Calculated properties

At the DFT (r2SCAN) level, monoclinic K3BAsP in Cc shows a static permittivity of 8.7.
According to DFT-PBEsol, CaPb2F6 in Immm has a static permittivity of 19.1.
At the DFT-PBEsol level, monoclinic Sc2Hf2O7 in C2/m shows a static permittivity of 14.2.
At the DFT (r2SCAN) level, monoclinic MgCd2Se3 in Cc shows a static permittivity of 8.7.
According to DFT-PBEsol, tetragonal AgLiIn2Se4 in I-4 (remark: doubtful) has a static permittivity of 10.8.
According to DFT (r2SCAN), Li2TlGaTe4 in I-4 has a static permittivity of 11.6.
At the r2SCAN+D3(BJ) level, rhombohedral Ag6As2O6SeS in R3 (remark: doubtful) shows a static permittivity of 12.4.
According to DFT (r2SCAN), monoclinic PbCd3SeS3 in Cm has a static permittivity of 10.9.